Computed values

Task: estimate the DFT-r2SCAN result for Cu at the [1$\bar{2}$10](10$\bar{1}$1) STGB in hcp Ru (tilt axis [1$\bar{2}$10], boundary plane (10$\bar{1}$1)) (substituting for Ru 2.3 Å from the boundary plane, one solute atom per 0.66 nm²) (remark: this method missed its lab check).
Answer: energy of the segregated solute minus that of the solute on a substitutional site in bulk Ru -0.19 eV